Calculated properties

Crystal; Symmetry; System; Method; Remark; Result
SrYZn2Ga2; C2/m; Ta substituting for Sr, 1 in 4; WC; doubtful: it includes the strain energy of another functional's geometry; substitution energy E_sub 3.1 eV
Sc4CoSb; C2/c; (010) surface, 12.2 Å film; DFT (r2SCAN); -; "mean NN distance 2.659 Å; geometric slab thickness excluding atomic radii 10.16 Å; shortest nearest-neighbor distance 2.542 Å"
V3GaO8; Cm, monoclinic; -; DFT (r2SCAN); -; largest single-site spin moment (m_max) 0.768 μB
CsMnVCl6; P312, trigonal; (11-20) surface, 9.5 Å slab; r2SCAN+rVV10; doubtful: it includes the strain energy of another functional's geometry; surface energy per unit area 0.2 J/m^2
Sc4GeO8; C2/m; -; r2SCAN+D3(BJ)-ATM; -; computed energy band gap 4.0 eV
3R-silver aluminum oxide; -; (10-10) surface, 4.2 Å slab; r2SCAN+rVV10; -; workfunction 5.6 eV
Zn3AsPO8; P1, triclinic; -; PBEsol+U; -; "polycrystalline longitudinal sound velocity 5.354 km s⁻¹; v_t (polycrystal) 2.837 km s⁻¹; Debye temperature Θ_D from the average sound velocity 416.2 K"
LaAg3Zn2; P63/mmc; (10-10) surface, 3.9 Å film; PET-OMAD-S (machine-learned potential); -; surface energy per unit area 1.0 J/m^2
YAsS; Pnma; (010) surface, 9.4 Å film; DFT (LDA); doubtful; workfunction 4.7 eV
YMg7C8N16; P2/m, monoclinic; distant pair; DFT-PBEsol; doubtful: the cell's symmetry or starting geometry may have kept it from a lower structure; binding energy E_b of the defect pair (negative for attraction) -0.038 eV
Ga2SeS; R3m; sheet, 2 layers; HSE06@PBE; -; computed smallest direct gap 2.649 eV
Ti6Bi2N; -; (0001) film, around 14 Å in thickness, indices relative to the ordered structure's axes, outermost Bi exchanged for As; BEEF-vdW; -; "spin polarization near E_F -1.12 %; largest single-site spin moment (m_max) 0.785 μB"
HfGeTe; P4/nmm; (100) surface, 3.8 Å film; DFT-PBEsol; -; surface energy per unit area 0.9 J/m^2
La2GeI2; R-3m; sheet, 3 layers; PBEsol+D3(BJ); -; valence band maximum below the vacuum level 4.7 eV
InGaAlSb3; P2, monoclinic; Tl replacing In (TlIn), 1 out of 4; hybrid DFT (HSE06); -; "computed widest gap in the density of states around E_F 0.749 eV; computed E_gap (HOMO-LUMO) 0.749 eV"
Ba4CuPt7; Cmm2, orthorhombic; small pair separation; DFT-PBEsol; -; "average DOS within approximately ±0.4 eV of the Fermi level 0.458 states/eV per atom; binding energy E_b of the defect pair (negative for attraction) 0.094 eV"
RbLi2F3; Immm, orthorhombic; -; DFT-PBEsol; -; "shear modulus (VRH average) 17.30 GPa; E_Hill 46.40 GPa; elastic modulus C11 75.99 GPa; elastic modulus C12 73.62 GPa; elastic modulus C13 15.27 GPa"
Zr5Te4; I4/m; -; WC; -; average DOS within approximately ±0.4 eV of the Fermi level 0.682 states/eV per atom
NbWS3Se; P21/m, monoclinic; sheet, 2-layer slab; HSE06+D3(BJ); -; workfunction 5.8 eV
TaVSi; P4/nmm, tetragonal; -; DFT-PBEsol; -; "average DOS within approximately ±0.2 eV of the Fermi level 0.531 states/eV per atom; elastic modulus C11 250.3 GPa; elastic modulus C12 262.9 GPa; elastic modulus C13 125.9 GPa; elastic modulus C33 429.0 GPa; elastic modulus C44 125.1 GPa"
Nb3Si2; P4/mbm, tetragonal; Pt replacing Si (PtSi), 1 out of 12; DFT (r2SCAN); -; substitution energy E_sub 0.1 eV
Co3Ru3Ge2Si; P-62m, hexagonal; -; optPBE-vdW; -; average volume per atom 13 Å³/atom
SnTeS4; -; Bi replacing Sn (BiSn) in a sheet, 1 out of 12; rMS-RPBEl; -; largest single-site spin moment (m_max) 0.038 μB
Rh2ZnIn2; P4/mbm; -; DFT (LDA); -; average DOS within approximately ±0.4 eV of the Fermi level 0.420 states/eV per atom